Crystal, Symmetry, System, Functional, Remark, Result
ZnPbS₂, Cm, "(010) slab, film 7.6 angstroms in thickness", PBEsol, "doubtful: the cells may differ in a second way, such as a distortion that only some of them made, so their differences needn't come from the stated change", E_vac − E_VBM 5.30 eV
Tl4CdOCl4, I4/mmm, -, rev-vdW-DF2, -, cell length a 11.19 angstrom; lattice parameter c 4.767 angstrom
3R-NbS2, R3m, "sheet, 1 layer", r2SCAN+rVV10, -, energy of cleavage 0.36 J/m²
Co₂MoVSi₂, Pmn2₁, "(100) slab, film 5.3 angstroms in thickness", PBEsol, -, E_surf 3.26 J/m²
Ni₂LaAs₂, Cmme, "Zn incorporated on the Ni sublattice (4-fold site), sublattice concentration 1/12", MS2, doubtful: it includes the strain energy of another functional's geometry, ΔE_sub 0.51 eV
CuAuSb₂, P3̄m1, "(101̄0) slab, film 11.1 angstroms in thickness", PBE, -, calculated bandgap energy 0.00 eV
CoFeB₂, Pmn2₁, -, MACE-MPA-0 (machine-learned potential), -, bulk modulus 261 GPa
PbSn₂GeSe₄, -, free-standing 2D crystal, SCAN, doubtful, CBM depth below vacuum 3.20 eV
Ga₂PAs, R3m, "neutral Ga antisite on the As site (site 2 of 2), vs. pure elements, 32 atoms/cell", PET-MAD-S 1.6 (machine-learned potential), -, ΔEf 2.07 eV
IrO2, P42/mnm, "(110) surface, 9.6 Å film", PBE, -, work function 5.97 eV
HfS2, -, "Sb substituting for S in a sheet, 7.14% Sb", HSE06, -, calculated energy gap between occupied and unoccupied states 0.000 eV; maximum site-projected spin moment 0.297 μB
AgBiS₂ (silver bismuth sulphide), R3̄m, "(112̄0) slab, film 6.2 angstroms in thickness", PBE, doubtful: it includes the strain energy of another functional's geometry, E_surf 0.40 J/m²